First-principles data

| Formula | Symmetry | Theory | Formation energy from the elements [eV per atom] | measured |
|---|---|---|---|---|
| o-MAX AlMo2TiC2 | - | r2SCAN | -0.52 | - |
| Ti3Ta2C4 | P-3m1 | r2SCAN | -0.91 | - |
| Fe3B2 | P4/mbm | r2SCAN | -0.25 | - |
| NaCl-type SrO | - | HSE06 | -2.76 | formation enthalpy -592 kJ/mol (NaCl type, 298 K) |
| Be2Si2AsP3 | C2 | HSE06 | -0.41 | - |
| CdLi2Cl4 | Imma | HSE06 | -1.65 | - |
| VNb8 | I4/mmm | r2SCAN | 0.01 | - |
| α-AuSe | C2/m | rev-vdW-DF2 | -0.05 | AuSe (α, C2/m): formation enthalpy -1.9 kcal/mol (298 K) |
| CuBa2S3 | Immm | r2SCAN | -1.68 | - |
| Mg4Ca3SrSi8O24 | P2 | r²SCAN+rVV10 | -3.24 | - |
| Fe5Ir3 | Cmmm | r2SCAN | -0.17 | - |
| AlIn7P8 | F-43m | r2SCAN | -0.41 | - |